Simulation summary

Task: estimate the r2SCAN+rVV10 result for tetragonal OsNi2Ta5Se2 (space group P4mm).
Answer: volume per atom 17 Å3/atom